Calculated properties

Calculations on Hf_Ti in rhombohedral C1 N1 Ti1 V1 (space group R3m) (site fraction 1/7) with PW91 yield a density of states within about 0.4 eV of the Fermi level of 0.423 states/eV per atom.
With GGA-PBE, we obtain for W_Mo in C15 ZrMo2 (site fraction 1/16) a density of states within about 0.4 eV of the Fermi level of 0.610 states/eV per atom.
With GGA-PBEsol, we obtain for monoclinic O5 V1 W1 (space group Pm) a density of states within about 0.4 eV of the Fermi level of 0.304 states/eV per atom, a spin polarisation near the Fermi level of 54.93 % and a largest spin moment on one atom of 0.545 μB.
With GGA-PBEsol, we obtain for As_S (3-fold site) in trigonal C2 Ge3 S2 (space group P3) (site fraction 1/8) a density of states within about 0.4 eV of the Fermi level of 0.074 states/eV per atom.